Simulation summary

Formula & System & Functional & Remark & Initial-state O 1s core-level binding energy shift relative to the O average in the defect-free film [eV] & Initial-state O 1s core-level binding energy shift relative to the same atom in the defect-free structure [eV] \\
\hline
indium gallium oxide (amorphous, 2 In per 1 Ga) & O atom (bonded to 3 In and 1 Ga; 3.33 Å from the defect) at an O vacancy holding two H (charge 0; as two H on metals; the missing O was bonded to 1 In and 2 Ga; nearest metals Ga at 2.0 Å, Ga at 2.1 Å, In at 2.4 Å, In at 2.9 Å and Ga at 3.6 Å) & r2SCAN & not checked against measurements; a learned potential made the glass; with the core hole its sign may differ & 0.11 & 0.13 \\
indium gallium oxide (amorphous, 1 In per 2 Ga) & O atom (bonded to 1 In and 2 Ga; 3.18 Å from the defect) at interstitial H (charge -1; as H on metal; nearest metals In at 1.8 Å, Ga at 1.9 Å, Ga at 2.6 Å, In at 2.7 Å and Ga at 3.2 Å) & r2SCAN & not checked against measurements; a learned potential made the glass; usually not the lowest form at this charge; without the cell's charged background, about 0.2 eV higher per unit of positive charge; with the core hole its sign may differ & -0.30 & -0.07 \\
amorphous oxide with a metal composition of In:Ga:Zn = 3:1:1 & O atom (bonded to 4 In; to 3 In without the defect; 3.84 Å from the defect) at interstitial H (charge -1; as a hydroxyl; nearest metals Zn at 2.3 Å, In at 2.4 Å, In at 2.5 Å, In at 3.0 Å and In at 3.2 Å) & r2SCAN & not checked against measurements; a learned potential made the glass; it may ionize in a larger cell; metals trap two of the electrons, and in HSE06 such forms are almost never as stable as charge +1; without the cell's charged background, about 0.2 eV higher per unit of positive charge; with the core hole its sign may differ & -0.01 & -0.32 \\
amorphous Ga-Zn oxide (Ga:Zn = 2:1) & O atom (bonded to 1 Ga and 2 Zn; 3.09 Å from the defect) at an O vacancy (charge 0; the missing O was bonded to 2 Ga and 2 Zn; nearest metals Zn at 1.6 Å, Zn at 1.6 Å, Ga at 1.9 Å, Ga at 2.5 Å and Ga at 3.5 Å) & r2SCAN & not checked against measurements; a learned potential made the glass; with the core hole its sign may differ & -0.54 & 0.16 \\
amorphous oxide with a metal composition of In:Ga:Zn = 1:4:1 & O atom (bonded to 3 Ga; 3.96 Å from the defect) at interstitial H (charge -1; as a hydroxyl; nearest metals Ga at 2.2 Å, Ga at 2.7 Å, Ga at 2.7 Å, Ga at 2.8 Å and In at 3.0 Å) & r2SCAN & not checked against measurements; a learned potential made the glass; metals trap two of the electrons, and in HSE06 such forms are almost never as stable as charge +1; includes a lasting rearrangement of the glass; without the cell's charged background, about 0.2 eV higher per unit of positive charge; with the core hole its sign may differ & 0.91 & 0.57 \\
amorphous In-Ga-Zn oxide (In:Ga:Zn = 3:2:1) & O atom (of a hydroxyl; neighbours In at 2.12 Å (which has 6 O), In at 2.26 Å (6 O); H at 0.976 Å; 0.98 Å from the defect) at interstitial H (charge +1; as a hydroxyl; nearest metals Ga at 2.5 Å, In at 2.6 Å, In at 2.7 Å, In at 2.8 Å and In at 2.8 Å) & r2SCAN & not checked against measurements; a learned potential made the glass; without the cell's charged background, about 0.2 eV higher per unit of positive charge; with the core hole its sign may differ & 0.50 & 0.65 \\
amorphous oxide with a metal composition of In:Ga:Zn = 2:3:1 & O atom (bonded to 2 In and 2 Ga; 3.49 Å from the defect) at an O vacancy holding one H (charge -1; as H on metal; the missing O was bonded to 2 In, 1 Ga and 1 Zn; nearest metals In at 1.7 Å, Zn at 2.2 Å, Ga at 2.3 Å, In at 3.1 Å and Ga at 3.4 Å) & r2SCAN & not checked against measurements; a learned potential made the glass; it may ionize in a larger cell; metals trap two of the electrons, and in HSE06 such forms are almost never as stable as charge +1; without the cell's charged background, about 0.2 eV higher per unit of positive charge; with the core hole its sign may differ & 0.49 & 0.24 \\
amorphous In-Ga-Zn oxide (In:Ga:Zn = 4:1:1) & O atom (bonded to 3 In and 1 Ga; 2.86 Å from the defect) at an O vacancy with one H 4.1 Å away (charge -1; as H on metal; the missing O was bonded to 3 In and 1 Ga; the metals nearest to the vacant site are In at 1.6 Å, In at 1.7 Å, In at 2.5 Å, In at 3.3 Å and In at 3.4 Å) & r2SCAN & not checked against measurements; a learned potential made the glass; it may ionize in a larger cell; metals trap two of the electrons, and in HSE06 such forms are almost never as stable as charge +1; without the cell's charged background, about 0.2 eV higher per unit of positive charge; with the core hole its sign may differ & -0.25 & -0.23 \\